orthorhombic GePb3S4 (Pmn21, No. 31) by r2SCAN -> ΔEf -0.5 eV atom⁻¹
monoclinic InO4Ta by vdW-DF3-opt2 -> me* 1.02 mₑ